Ag6TeO6 (space group No. 148); DFT-r2SCAN; atomic volume: 14.3 Å³/atom
Cs2SrF4 (space group No. 139); vdW-DF-cx; atomic volume: 23.9 Å³/atom
Sr6AsP2At3 (space group No. 12), -2% uniaxial strain parallel to [100]; DFT-PBEsol; atomic volume: 34.7 Å³/atom
Pr2Zr2O5S2 (space group No. 139), (001) biaxial strain, ε = -3%; PET-OMat-S (machine-learned potential); atomic volume: 17.4 Å³/atom
Zr3SeTe5 (space group No. 156); r2SCAN+D3(BJ); atomic volume: 30.0 Å³/atom
Au2ZnIn3 (space group No. 224); DFT-r2SCAN; atomic volume: 22.2 Å³/atom
KNa5As2 (space group Immm); DFT-HSE06; atomic volume: 31.1 Å³/atom
CdH12TeO9 (space group No. 146), at p = 3 GPa; PET-MAD-S 1.6 (machine-learned potential); atomic volume: 8.9 Å³/atom
YPd5Al4 (space group No. 123), +1.5% uniaxial strain parallel to [100]; DFT-r2SCAN; atomic volume: 15.5 Å³/atom
ScMgAg2Au3 (space group No. 5); MACE-MPA-0 (machine-learned potential); atomic volume: 19.1 Å³/atom
Ni12AlAs3 (space group P4/mmm); DFT-PBEsol; atomic volume: 11.0 Å³/atom
Ta2ReS3Se3 (space group No. 8); r2SCAN+D3(BJ); atomic volume: 20.0 Å³/atom